Simulation summary

PBE0-D3(BJ)//ωB97X-D3(BJ) gives the reaction HfF(OH)3(g) + e⁻ → HfF(OH)2(g) + OH⁺(g) + 2e⁻ (remark: not checked against measurements) a 0 K thermochemical limit for the reaction of 18.48 eV.
r2SCAN-D4//ωB97X-D3(BJ) predicts that the gas-phase dissociative electron attachment e⁻ + IrH2F2 → IrH2F + F⁻ (remark: not checked against measurements) has a 0 K thermochemical limit for the reaction of 1.09 eV.
ωB97M-V//ωB97X-D3(BJ) gives the gas-phase dissociative electron attachment e⁻ + SiCl(NH2)3 → SiCl(NH2)2 + NH2⁻ (remark: not checked against measurements) a 0 K thermochemical limit for the reaction of 4.17 eV.
PBE0-D3(BJ)//ωB97X-D3(BJ) predicts that the gas-phase reaction e + TaCl3(OH) → TaCl2(OH) + Cl⁺ + 2e (remark: not checked against measurements; a ground state's spin is unsure) has a 0 K thermochemical limit for the reaction of 17.32 eV.
r2SCAN-D4//ωB97X-D3(BJ) predicts that the gas-phase ion-pair formation e⁻ + Htriaz → CH3CHNNNHCH(CH3)2⁺ + CH3⁻ + e⁻ (parent molecule: 1,3-diisopropyltriazene) (remark: not checked against measurements) has a 0 K thermochemical limit for the reaction of 9.03 eV.
r2SCAN-D4//ωB97X-D3(BJ) gives the gas-phase dissociative electron attachment e⁻ + SbH2(tBu) → SbH2⁻ + tBu (remark: not checked against measurements) a 0 K thermochemical limit for the reaction of 0.49 eV.
PBE0-D3(BJ)//ωB97X-D3(BJ) predicts that the gas-phase dissociative ionization e⁻ + InMe2(NSi2H6) → InMe2⁺ + NSi2H6 + 2 e⁻ (remark: not checked against measurements) has a 0 K thermochemical limit for the reaction of 9.36 eV.
B2GP-PLYP-D3(BJ)//ωB97X-D3(BJ) gives the electron-induced dipolar dissociation of gaseous NbO(NH2)2 into O⁻ and Nb(NH2)2⁺ (remark: not checked against measurements) a 0 K thermochemical limit for the reaction of 12.92 eV.
PBE0-D3(BJ)//ωB97X-D3(BJ) predicts that the gas-phase ion-pair formation e⁻ + InMe(OSiMe3) → InMe⁺ + OSiMe3⁻ + e⁻ (remark: not checked against measurements) has a 0 K thermochemical limit for the reaction of 7.16 eV.
CCSD(T)//ωB97X-D3(BJ) gives the dissociative attachment of a free electron to RhH(CO)3 (gas phase, products Rh(CO)3⁻ and H) (remark: not checked against measurements) a 0 K thermochemical limit for the reaction of 0.69 eV.
PBE0-D3(BJ)//ωB97X-D3(BJ) predicts that the CF2CO⁻/CF3CO DEA channel (gas phase, F atom loss with anion rearrangement) (parent molecule: trifluoroacetyl radical) (remark: not checked against measurements) has a 0 K thermochemical limit for the reaction of 2.52 eV.
PBE0-D3(BJ)//ωB97X-D3(BJ) gives the gas-phase ion-pair formation e⁻ + HfCl4(py) → HfCl4⁻ + pyridine⁺ + e⁻ (py: pyridine) (remark: not checked against measurements) a 0 K thermochemical limit for the reaction of 8.81 eV.